At the DFT-r2SCAN level, V2Cr3 (I4/mmm) (-0.5% biaxial strain in the (110) plane) shows a cell volume per atom of 11.9 Å^3/atom. According to DFT (LDA), KSrP (F4̄3m) has a bulk modulus B0 of 32 GPa. At the DFT-HSE06 level, Al₃Sn (Pm3̄m) shows a DOS within ~0.2 eV of EF of 0.335 states/eV per atom. At the SCAN level, Zn₂Ni₃As (R3̄m) (remark: doubtful: the average over energy may be far from the value at the Fermi level itself, and can even change the other way) shows a DOS within ~0.2 eV of EF of 0.540 states/eV per atom. At the DFT-PBEsol level, Sn₄SeTe₃ (Pmmm) (on the lattice of Pb4SeTe3) shows a calculated energy band gap of 0.00 eV. According to SCAN, NiGeN₂ (P6₃/mmc) has a DOS within ~0.2 eV of EF of 0.291 states/eV per atom. At the B3LYP level, Mg₄ZnO₅ (Immm) (at 2 GPa) shows a calculated energy band gap of 5.68 eV. According to AM05, cadmium carbodiimide (R3̄m) has a calculated minimum vertical band gap of 2.595 eV.